Simulation summary

Compound & Symmetry & System & observed & Theory & Remark & Calculated energy gap [eV] \\
\hline
CrZn$_3$Ir$_5$ & Imm2 & - & - & DFT-LDA & - & 0.00 \\
TiNb & - & film, in (110) orientation,, thickness of about 10 Å, with substitution of the outermost Nb by Al & - & GGA-PBEsol & - & 0.00 \\
Mo$_3$Ru$_2$Ni & P$\bar{6}$m2 & - & - & DFT-LDA & - & 0.00 \\
Hf$_3$Zr$_2$ScCoBi$_2$ & Ama2 & - & - & r²SCAN & - & 0.00 \\
CsRb$_2$Ag$_3$As$_2$ & R$\bar{3}$m & - & - & HSE & - & 1.97 \\
Zr$_3$VIn$_2$C$_2$(11$\bar{2}$0) & P3m1 & 8.1 Å thick & - & HSE & - & 0.00 \\
Ga3AlPSb3 & - & (11-20) film, about 8 Å thick (on the ordered crystal's own axes), with As for the outermost Sb & - & HSE & - & 1.73 \\
V$_3$Mo$_4$(100) & I4/mmm & 7.6 Å thick & - & HSE & - & 0.00 \\
Cu$_2$ZrF$_8$(101) & I422 & 14.1 Å thick & - & GGA-PBEsol & doubtful: two programs disagree under PBEsol & 0.70 \\
Hf$_2$S(11$\bar{2}$0) & P6$_3$/mmc & 6.7 Å thick & - & r²SCAN & - & 0.00 \\
Ni$_5$Si(010) & Cmmm & 10.2 Å thick & - & HSE & - & 0.00 \\
Sc6NiZn5 & Cmmm & (010) surface, 13.9 Å film & - & HSE & - & 0.00 \\
CaZn$_2$Al$_2$(100) & I4/mmm & 8.2 Å thick & - & HISS & - & 0.00 \\
Rb$_2$VF$_2$Br$_4$ & I4/mmm & - & - & GGA-PBEsol & - & 0.46 \\
CdO(0001) & P6$_3$/mmc & 4.7 Å thick & bulk CdO (Fm-3m): optical gap 2.5 eV (direct) & HSE & - & 1.84 \\
Ti$_2$MoAu(110) & P4/mmm & 9.1 Å thick & - & HSE & - & 0.00 \\
MnPdNi$_6$ & P$\bar{6}$m2 & - & - & r²SCAN & - & 0.00 \\
ScAgSe$_2$(10$\bar{1}$0) & P$\bar{3}$m1 & 6.7 Å thick & - & HSE & - & 2.31 \\
NiSbO$_2$(001) & C222$_1$ & 9.8 Å thick & - & HSE & doubtful & 0.41 \\
Hf$_2$CrN$_3$ & Immm & - & - & r2SCAN+rVV10 & - & 0.00 \\
BaBi$_2$O$_4$ & C2/m & - & - & HISS+SOC & - & 4.06 \\
V$_7$Co(100) & I4/mmm & 4.1 Å thick & - & HSE12s & - & 0.00 \\
trirutile Ta$_2$VO$_6$ & - & - & - & r²SCAN & not the ground state & 0.32 \\
Fe2Ni5 & C2/c & (110) surface, 8.0 Å film & - & HSE & - & 0.00 \\
Cu2ZnGeTe4 & I-4 & - & - & HSE03 & - & 0.40 \\
Pd$_3$Ag$_4$(100) & Immm & 5.6 Å thick & - & r²SCAN & - & 0.00 \\
Sn$_3$TiTe$_8$ & R$\bar{3}$m & - & - & HSE06+D3(BJ) & - & 0.00 \\
ordered Mo$_3$Sb$_{0.5}$As$_{0.5}$ & Pm$\bar{3}$ & - & - & HSE12s & - & 0.00 \\
La2NBi & - & (100) film, about 7 Å thick, with Y for the outermost La & - & DFT-LDA & - & 0.00 \\
W$_2$Co$_3$Cu$_2$Ni & C2 & - & - & GGA-PBEsol & - & 0.00 \\
KBS2 & R-3c & (10-11) surface, 10.7 Å film & - & HSE & - & 3.53 \\
Sc$_4$RhNi$_2$(0001) & R$\bar{3}$m & 7.2 Å thick & - & GGA-PBEsol & - & 0.00 \\